DFT results

At the r2SCAN level, monoclinic Cs5RbPtTe2 (#6) shows a r2SCAN-calculated ε_inf of 4.32. According to r2SCAN, cubic ordered Mg0.25Cd0.75S (#221) has a r2SCAN-calculated ε_inf of 7.03. According to r2SCAN, triclinic SrNb3Br9 (#2) has a r2SCAN-calculated ε_inf of 4.34. According to r2SCAN, hexagonal RbKAgSeCl (#186) has a r2SCAN-calculated ε_inf of 4.46.